Simulation summary

Crystal & Symmetry & System & Functional & Remark & Isotropic part of the ⁴⁷Ti hyperfine tensor [MHz] & ⁴⁷Ti anisotropic hyperfine coupling b (A∥ = a + 2b) [MHz] \\
\hline
rutile TiO2 & P42/mnm & Cr on Ti's site, charge 0, spin 1, about C2 symmetry, nucleus: Ti with 6 O at 1.92 to 2.05 Å, 3.52 Å from the atom with the most spin, mean of 4 alike & DD-PBE0 on HSE06 geometries & hardly checked against measurements for such a metal & -0.71 & -0.18 \\